First-principles data

Calculations on ZrMgBi2O6 (R3, #146) (for T = 300 K) with DFT-r2SCAN yield an ω at 50% κph accumulation of 40 cm⁻¹ and an ω at 90% κph accumulation of 157 cm⁻¹. With DFT-r2SCAN, we obtain for TmN (Fm-3m, #225) (for T = 300 K) an ω at 50% κph accumulation of 118 cm⁻¹ and an ω at 90% κph accumulation of 259 cm⁻¹. Calculations on chalcopyrite-type NaPN2 (for T = 300 K) with DFT-r2SCAN yield an ω at 50% κph accumulation of 99 cm⁻¹ and an ω at 90% κph accumulation of 340 cm⁻¹. With DFT-r2SCAN, we obtain for Al2Mg2BaN4 (Cm, #8) (for T = 300 K) an ω at 50% κph accumulation of 68 cm⁻¹ and an ω at 90% κph accumulation of 330 cm⁻¹.